Simulation summary

Within DFT (PBEsol), grain boundary diffusion of N in bcc Mo along the Σ5(310)[001] symmetric tilt boundary (remark: the same calculation in r2SCAN missed its lab check) is found to have a segregation energy relative to the most stable site in bulk Mo (negative = favourable) of -1.89 eV. The Znᵢ defect in ordered Ga₀.₁₂₅Al₀.₈₇₅N in Cm (atomically ordered alloy) was studied in DD-RSH-CAM, where its nearest-neighbour distance dNN of Zn (neighbour: N), charge +2 equals 1.90 Å, its nearest-neighbour distance dNN of Zn (neighbour: N), charge 0 equals 1.96 Å and its nearest-neighbour distance dNN of Zn (neighbour: N), charge -2 equals 1.91 Å. Within r2SCAN + spin-orbit coupling + Boltzmann transport with a constant relaxation time, Ba3 Cd2 Sb4 in C2/m (crystal structure from r²SCAN, cell edges b, c, a in order of increasing length) (remark: the same calculation in r2SCAN missed its lab check on Hall coefficients for a constant mean free path; without dispersion, so weakly bound layers or chains may lie too far apart; its Fermi surface is small, so slight doping could change this greatly; so anisotropic that a polycrystal's value can lie far from the mean) is found to have a direction-averaged ordinary low-field Hall coefficient RH at 295 K (negative for electrons) of 74.5 ×10⁻¹⁰ m³/C. Within PBEsol ΔSCF on r2SCAN+rVV10 geometries, a surface Zr atom (bonded to 5 O; 0.9 Å below the surface's top heavy atom; one of 4 alike) of clean monoclinic ZrO₂(001) surface (remark: its lab check passed, but had no case like this; the surface is metastable, as it has a lower form; its calibration, in a metal, may not carry over; less sure for a transition metal in a compound) is found to have a Zr 3d5/2 binding energy (referenced to the vacuum level, calibrated to one measured line) of 186.89 eV. Within r2SCAN with HSE06 band edges, the P_{B} defect in Al7 B1 N8 in Cm (ordered alloy, elemental reference states for all atomic chemical potentials) (remark: not checked against measurements) is found to have a ΔHf (EF = E_VBM + Eg/2) of 0.74 eV and a favoured charge state with the Fermi energy at the middle of the band gap of 2 e. Within r2SCAN-D4//ωB97X-D3(BJ), the gas-phase dissociative electron attachment e⁻ + OsMe4 → OsMe3 + CH3⁻ (remark: not checked against measurements) is found to have a thermodynamic threshold energy at 0 K of 3.02 eV. Within PBEsol (partly with r2SCAN force constants) + T-matrix and Boltzmann transport, Ga on In's site in wurtzite InN in P63mc (neutral, 1e20 defects/cm³) (remark: the same calculation in r2SCAN missed its lab check; the host's gap nearly or wholly closes in this functional) is found to have a mode-averaged phonon-defect scattering rate at 0.5 THz with only the interatomic force constants (IFCs) perturbed of 0.0044 ns⁻¹, a mode-averaged phonon-defect scattering rate at 1 THz with only the interatomic force constants (IFCs) perturbed of 0.072 ns⁻¹, a mode-averaged phonon-defect scattering rate at 1.5 THz with only the interatomic force constants (IFCs) perturbed of 0.40 ns⁻¹, a mode-averaged phonon-defect scattering rate at 2 THz with only the interatomic force constants (IFCs) perturbed of 1.5 ns⁻¹, a mode-averaged phonon-defect scattering rate at 3 THz with only the interatomic force constants (IFCs) perturbed of 17 ns⁻¹ and a mode-averaged phonon-defect scattering rate at 4 THz with only the interatomic force constants (IFCs) perturbed of 14 ns⁻¹. Re/1H-MoS₂ free-standing monolayer with two adjacent top-face S monovacancies (one Re atom) was studied in rev-vdW-DF2 on r2SCAN+rVV10 geometries (remark: the same calculation in r2SCAN+rVV10 missed its lab check), where its transition-state energy for passing through the sheet, relative to an adatom on the pristine sheet equals -0.07 eV. InAs (F-43m) with Si replacing 1.56% of the As atoms (2.8×10²⁰ cm⁻³) (ordered neutral dopants, r2SCAN+rVV10 lattice parameters of the pristine host, spin-orbit coupling neglected) was studied in LAK on r2SCAN geometries (remark: not checked against measurements), where its band velocity at the Fermi surface normalized to the undoped band's (corrected for the dopant array's band folding) equals 0.96, its Bloch spectral weight of the unfolded band at the Fermi level EF equals 89 %, its Si-projected weight of the band at EF equals 3.8 % and its band weight on replaced host atom (undoped, at FS) equals 1.1 %. Within HSE06 hybrid DFT, V_O defect in amorphous In-Ga-Zn oxide, In/Ga/Zn = 2/1/3 (O site with 2 In + 2 Zn neighbours, averaged over 5 sites, EF = CBM, ½O₂ reference) (remark: a learned potential made the glass; not checked against measurements) is found to have a ΔEf (charge +2) of 3.19 eV. the product-side complex along the gas-phase abstraction path from TiBr₄ + SiCl₃ to TiBr₃ + SiBrCl₃ (total electron spin 1/2) was studied in PW6B95-D3(BJ)//ωB97X-D3(BJ) (remark: not checked against measurements), where its enthalpy relative to the separated reactants at 298 K equals -112.7 kJ/mol. tetragonal (P42/nmc) ZrO2 with Yb on 12.5% of the cation sites and compensating vacancies on 3.12% of the O sites (stress-free, one quasi-random Zr28Yb4O62 cell) was studied in r2SCAN+rVV10, where its mean Born dynamical charge of Yb equals 3.95 e, its mean Born dynamical charge of Zr equals 5.39 e and its mean Born dynamical charge of O equals -2.69 e.